Task: estimate the r²SCAN result for SiGe (Pnnm).
Answer: transverse elastic wave velocity in the polycrystal 4.026 km/s and Debye temperature derived from elastic moduli 477.3 K

Task: estimate the GGA-PBEsol result for chromium titanium vanadium nitride (Cr2TiVN4) (Cm).
Answer: average distance from the V site to its 6 nearest neighbors 2.056 Å

Q: What does rSCAN give for SrBiFeNbO6 (R3) (-2.25% biaxial strain in (0001), no Poisson relaxation)?
A: The largest local spin magnetic moment μ_spin is 3.634 μ_B.

Q: What does mBEEF give for intermetallic CdLaAu2Zn2 (P-3m1)?
A: The DOS near E_F (about ±0.2 eV) is 0.499 states/eV per atom.

Q: What does optB86b-vdW give for MoNbSeTe3 (P3m1)?
A: The DOS near E_F (about ±0.4 eV) is 0.525 states/eV per atom, the degree of spin polarisation around E_F is -2.82 % and the largest local spin magnetic moment μ_spin is 0.281 μ_B.

Task: estimate the r²SCAN result for metacinnabar (mercury sulfide) (remark: doubtful: it includes the strain energy of another functional's geometry).
Answer: energy difference ΔE with respect to the P3221 phase 17.89 meV atom⁻¹

Task: estimate the r²SCAN result for cobalt copper selenide (Co4CuSe8) (F-43m) (uniaxial strain ε = +1.2% along [001]).
Answer: calculated band gap 0.00 eV

Q: What does rVV10 give for C20H14N4 (P-1) (remark: doubtful: the cell isn't fully relaxed)?
A: The conduction-band effective mass is 2.40 m_e.

Q: What does r²SCAN give for zirconium monotelluride (ZrTe) (P6_3/mmc) (in the unit cell of TiTe)?
A: The avg. NN distance r_NN is 2.792 Å and the average distance from the Zr site to its 6 nearest neighbors is 2.792 Å.

Q: What does WC give for intermetallic Pd4CuAgSn2 (P4/nmm) (under 8 GPa pressure)?
A: The DOS near E_F (about ±0.4 eV) is 0.382 states/eV per atom.

Q: What does LAK give for MgAs2 (Cmce) (remark: doubtful: it includes the strain energy of another functional's geometry)?
A: The E_form is -0.29 eV per atom.

Task: estimate the rev-vdW-DF2 result for SrMgPF (P4/nmm).
Answer: Hill-averaged shear modulus G_H 33.00 GPa, E_Hill 82.31 GPa, elastic stiffness c11 120.7 GPa, elastic stiffness c12 18.63 GPa and elastic stiffness c13 34.64 GPa